First-principles data

[ωB97M-V//PBE0-D3(BJ)] gas-phase reaction TaF4(NEt2) → TaHF4 + EtN=CHMe (remark: not checked against measurements): ΔrH(298 K) = 196.0 kJ mol⁻¹, Gibbs energy change on reaction at 298 K and 1 bar = 141 kJ mol⁻¹, Gibbs energy change on reaction at 500 K and 1 bar = 101 kJ mol⁻¹, Gibbs energy change on reaction at 700 K and 1 bar = 61 kJ mol⁻¹
[r²SCAN on r²SCAN+rVV10 geometries] low-cristobalite SiO2 (101) facet terminated by single silanols at 4.9/nm², N atom (in C9H17N2Zr; bonded to 2 C and Zr; accepting an H bond from O; one of 2 alike) of the adsorbed product of the step O-H* + ZrCp(NMe2)3 → O-Zr(C5H5)(NMe2)2* + HNMe2, surface concentration Γ = 0.61 nm⁻² (remark: the product may have lower forms): ground-state q_Bader(N) = -1.30 e, final-state Bader charge of N, including the core-hole charge = -1.21 e, increase in the adsorbate's Bader electron population with the core hole (an overestimate of the charge transfer) = 0.14, highest minus lowest initial-state N 1s core-level shift (CLS) among like atoms = 0.10 eV
[DFT (r2SCAN)] anatase O2Ti, Zn-for-Ti substitution (ZnTi) (remark: this charge state isn't settled): zinc Bader net charge at a total defect charge of +4 = 1.43 e, zinc Bader net charge at a total defect charge of +3 = 1.45 e, zinc Bader net charge at a total defect charge of +1 = 1.42 e, zinc Bader net charge at a total defect charge of -2 = 1.44 e
[RPBE] Pd adatom on Pd(1 ML)/W(110), pseudomorphic (remark: the same calculation in r2SCAN+rVV10 missed its lab check on metal adatoms; the added element's arrangement is assumed): ΔE_ads from the free atom (negative = exothermic) = -2.355 eV